a-InGaZnO₄ (low density, 5.53 g/cc), O atom (bonded to 3 In; 3.61 Å from the defect) at interstitial H (charge -1; as a hydroxyl; nearest metals Ga at 2.4 Å, In at 2.6 Å, In at 2.8 Å, Ga at 2.8 Å and In at 2.8 Å) by LAK on r²SCAN geometries (remark: such values missed their lab check; a learned potential made the glass; the structure isn't a minimum in HSE06; metals trap two of the electrons, and in HSE06 such forms are almost never as stable as charge +1; includes a lasting rearrangement of the glass) => ¹⁷O quadrupolar coupling constant C_Q 3.18 MHz